KAuO2 [Cmcm]; r2SCAN; closest Au–O contact distance: 2.01 Å; closest K–O contact distance: 2.67 Å